Calculated properties

RPBE on rescaled r2SCAN geometries gives a free-standing 1.28 nm diameter [110] nanowire of Al3Hf (I4/mmm) (D022 structure, 42 atoms per repeat, as Al31Hf11) (remark: not checked against measurements) an excess energy with respect to bulk at 0 K with metallic hafnium as the reference for surplus atoms of 0.549 eV per atom and an E_excess/A_nominal at 0 K (surplus atoms vs. metallic Hf) of 1.61 J/m^2.